Formula & System & Functional & Remark & Result \\
\hline
O-deficient, Cd-doped monoclinic Hf0.5Zr0.5O2 (P21/c), 6.25% of cation sites holding Cd and 3.12% of O sites empty for charge neutrality & stress-free, Hf15Zr15Cd2O62 SQS supercell, one configuration & r²SCAN+rVV10 & - & mean static permittivity (at fixed strain) 18.0; lowest principal static permittivity (at fixed strain) 15.1; middle principal static permittivity (at fixed strain) 19.0; highest principal static permittivity (at fixed strain) 20.0 \\
Y-doped tetragonal (P42/nmc) Hf0.25Zr0.75O2 with Y on 12.5% of cation sites and compensating vacancies on 3.12% of O sites & stress-free, Zr21Hf7Y4O62 SQS supercell, one configuration & LDA & the same calculation in r2SCAN+rVV10 missed its lab check & mean static permittivity (at fixed strain) 32.6; lowest principal static permittivity (at fixed strain) 27.0; middle principal static permittivity (at fixed strain) 34.3; highest principal static permittivity (at fixed strain) 36.4 \\
polar orthorhombic (Pca21) Hf0.5Zr0.5O2 with Si on 3.12% of the cation sites & stress-free, Zr16Hf15SiO64 SQS supercell, one configuration & r²SCAN+rVV10 & - & mean static permittivity (at fixed strain) 23.0; static permittivity along the long axis a (at fixed strain) 20.2; static permittivity along b (at fixed strain) 24.4; static permittivity along the polar axis c (at fixed strain) 24.5 \\
monoclinic (P21/c) ZrO2 with Mg on 3.12% of the cation sites and compensating vacancies on 1.56% of the O sites & clamped to the polar phase's (111) plane at +1% biaxial strain, in its own lowest orientation, one quasi-random Zr31MgO63 cell & PBEsol & not checked against measurements; the monoclinic phase is strongly distorted & mean static permittivity (at fixed strain) 22.5; static permittivity normal to the film (at fixed strain, with its long axis at about 55° to the film's normal, its twofold axis at about 55° to the film's normal and the normal within its obtuse angle) 22.9; mean optical permittivity 5.42; lowest principal static permittivity (at fixed strain) 21.3; middle principal static permittivity (at fixed strain) 22.7; highest principal static permittivity (at fixed strain) 23.6 \\
ZrO2 in the monoclinic P21/c phase & epitaxially strained to the (001) plane of the polar phase at -2% biaxial strain, in its own lowest-energy orientation & LDA & not checked against measurements & mean static permittivity (at fixed strain) 18.6; static permittivity normal to the film (at fixed strain, with its long axis along the film's normal and its twofold axis in the film's plane) 15.6; mean optical permittivity 5.34; lowest principal static permittivity (at fixed strain) 15.5; middle principal static permittivity (at fixed strain) 19.4; highest principal static permittivity (at fixed strain) 20.8 \\
rock-salt MgO & (111) film clamped to the lattice of TiN, space group R-3m, pseudocubic axes a ≤ b ≤ c, single domain at 0 K and fixed strain & r²SCAN+rVV10 with PBEsol's Born charges and ε∞ & not checked against measurements; functionals give different space groups; r2SCAN+rVV10 misses the rise in permittivity seen in real (Be,Mg)O films & mean static permittivity 9.87; static permittivity normal to the film 9.84; static permittivity along a 9.87; static permittivity along b 9.87; static permittivity along c 9.87 \\
rutile TiO2 with 4 interstitial H and 1 Ti vacancy in 16 formula units & lowest arrangement found, stress-free, space group C2/m, the ideal rutile cell's axes a ≤ b, single domain at 0 K and fixed strain & r²SCAN+rVV10 with PBEsol's Born charges and ε∞ & this method missed its lab check; functionals disagree over twofold along one direction; functionals disagree on whether it's polar; undoped rutile TiO2 comes out much too soft & mean static permittivity 224; static permittivity along a 132; static permittivity along b 132; static permittivity along c 409 \\
Gd-doped tetragonal (P42/nmc) Hf0.5Zr0.5O2 with Gd on 6.25% of cation sites and compensating vacancies on 1.56% of O sites & coherent with the (001) plane of the polar phase at +3% biaxial strain, in its own most stable orientation, one SQS supercell (Hf15Zr15Gd2O63) & r²SCAN & the same calculation in r2SCAN+rVV10 missed its lab check; the tetragonal cell is distorted, and is tetragonal only on average & mean static permittivity (at fixed strain) 26.0; static permittivity normal to the film (at fixed strain, with its fourfold axis in the film's plane) 25.3; lowest principal static permittivity (at fixed strain) 22.4; middle principal static permittivity (at fixed strain) 25.4; highest principal static permittivity (at fixed strain) 30.1 \\
dual cation-doped m-HfO2 (P21/c) with La on 12.5% and Ti on 6.25% of cation sites and charge-compensating vacancies on 3.12% of O sites & stress-free, Hf26La4Ti2O62 SQS supercell, one configuration & LDA & - & mean static permittivity (at fixed strain) 20.6; lowest principal static permittivity (at fixed strain) 16.3; middle principal static permittivity (at fixed strain) 21.2; highest principal static permittivity (at fixed strain) 24.3 \\
undoped tetragonal Hf0.75Zr0.25O2 (P42/nmc) with charge-uncompensated vacancies on 6.25% of O sites & stress-free, Hf24Zr8O60 SQS supercell, one configuration & r²SCAN & the same calculation in r2SCAN+rVV10 missed its lab check; the tetragonal cell is distorted, and is tetragonal only on average; the cell is held, and may deform if free; linear only in small fields; functionals disagree widely & mean static permittivity (at fixed strain) 50.4; lowest principal static permittivity (at fixed strain) 19.3; middle principal static permittivity (at fixed strain) 53.0; highest principal static permittivity (at fixed strain) 78.8 \\
m-phase HfO2 (P21/c) containing lutetium at 6.25% and niobium at 6.25% of all cations & stress-free, Hf28Lu2Nb2O64 SQS supercell, one configuration & LDA & - & mean static permittivity (at fixed strain) 18.2; lowest principal static permittivity (at fixed strain) 14.7; middle principal static permittivity (at fixed strain) 19.0; highest principal static permittivity (at fixed strain) 21.0 \\
polar orthorhombic (Pca2_1) Hf0.5Zr0.5O2, Y on 6.25% of cation sites, Gd on 6.25% of cation sites, compensating O vacancies on 3.12% of O sites & stress-free, Hf14Zr14Y2Gd2O62 SQS supercell, one configuration & HSE06 & - & mean static permittivity (at fixed strain) 23.8; static permittivity along the long axis a (at fixed strain) 20.1; static permittivity along b (at fixed strain) 23.9; static permittivity along the polar axis c (at fixed strain) 27.4 \\
anatase TiO2 with 1 Ca for Ti and 2 F for O in 16 formula units & lowest arrangement found, stress-free, space group P-4m2, the ideal anatase cell's axes a ≤ b, single domain at 0 K and fixed strain & LDA & the same calculation in r2SCAN+rVV10 missed its lab check & mean static permittivity 37.2; static permittivity along a 43.7; static permittivity along b 43.7; static permittivity along c 24.2 \\
polar orthorhombic (Pca21) ZrO2 with Sn on 3.12% of the cation sites & stress-free, Zr31SnO64 SQS supercell, one configuration & r²SCAN & - & mean static permittivity (at fixed strain) 25.9; static permittivity along the long axis a (at fixed strain) 21.5; static permittivity along b (at fixed strain) 27.9; static permittivity along the polar axis c (at fixed strain) 28.2 \\
B-doped tetragonal (P42/nmc) HfO2 with B on 12.5% of cation sites and compensating vacancies on 3.12% of O sites & stress-free, Hf28B4O62 SQS supercell, one configuration & r²SCAN+rVV10 & this method missed its lab check; the tetragonal cell is distorted, and is tetragonal only on average; the cell is held, and may deform if free; linear only in small fields & mean static permittivity (at fixed strain) 34.5; lowest principal static permittivity (at fixed strain) 18.3; middle principal static permittivity (at fixed strain) 27.4; highest principal static permittivity (at fixed strain) 57.9 \\
P21/c-phase HfO2 with 3.12% of the cation sites taken by Al and 1.56% of the anion sites taken by F & stress-free, Hf31AlO63F SQS supercell, one configuration & r²SCAN+rVV10 & - & mean static permittivity (at fixed strain) 17.1; lowest principal static permittivity (at fixed strain) 14.1; middle principal static permittivity (at fixed strain) 18.0; highest principal static permittivity (at fixed strain) 19.2 \\